Crystal  Case  Method  Remark  Shift of the vacuum level by the adsorbate (relative to the adsorbate-free surface) [eV]
OH-terminated α-quartz SiO2(0001) with 9.7 OH nm⁻² as geminal silanols  reacted CH2 (turned into CH3O (with OH from the slab, on Si)), coverage 0.70 × 10¹⁴ cm⁻²  r²SCAN on r²SCAN+rVV10 geometries  other products may be lower  -0.14
OH-terminated amorphous Al2O3 (7.2 OH nm⁻²)  reacted SiHCl3 (split into Cl2H2OSi (with OH from the slab, with no bond to the surface) and Cl (on Al)), coverage 0.90 × 10¹⁴ cm⁻²  r²SCAN on r²SCAN+rVV10 geometries  one small patch, and a learned potential made the glass; the surface is metastable, as it has a lower form; other products may be lower  0.45
bare Si(100), with buckled dimers (p(2×2))  intact adsorbed HNMe2, coverage 0.85 per nm²  r²SCAN on r²SCAN+rVV10 geometries  -  -1.04
hydroxylated monoclinic HfO2(-111), with 2.3 terminal OH and 2.3 bridging OH per nm²  intact adsorbed BuOH, coverage 0.76 per nm²  r²SCAN on r²SCAN+rVV10 geometries  -  -0.62
clean Ge(100)-p(2×2) surface with asymmetric dimers  reacted AlMe3 (split into C2H6Al (on Ge) and CH3 (on Ge)), coverage 0.78 × 10¹⁴ cm⁻²  r²SCAN on r²SCAN+rVV10 geometries  other products may be lower  -0.39
hydroxylated monoclinic ZrO2(-111) surface (4.5 bridging OH/nm²)  intact adsorbed pyridine, coverage 0.75 × 10¹⁴ cm⁻²  r²SCAN on r²SCAN+rVV10 geometries  -  -0.75
amorphous Si3N4 with 4.3 NH2 and 4.3 NH per nm²  reacted butanal (inserted into a surface Si-N bond), coverage 0.86 per nm²  r²SCAN on r²SCAN+rVV10 geometries  one small patch, and a learned potential made the glass; the surface is metastable, as it has a lower form; other products may be lower  0.18
OH-terminated amorphous InGaZnO4 (6.9 OH nm⁻²)  intact adsorbed RuO4, coverage 0.86 × 10¹⁴ cm⁻²  r²SCAN on r²SCAN+rVV10 geometries  one small patch, and a learned potential made the glass; the surface is metastable, as it has a lower form  0.02
bare (100) face of MgO  intact adsorbed acetic acid, coverage 0.71 × 10¹⁴ cm⁻²  r²SCAN on r²SCAN+rVV10 geometries  at best metastable, as a reacted form is lower  -0.53
AlN(10-10) with one NH2 adsorbed at each top-layer Al site and one H at each top-layer N site  intact adsorbed HfCl4, coverage 1.08 × 10¹⁴ cm⁻²  r²SCAN on r²SCAN+rVV10 geometries  -  2.24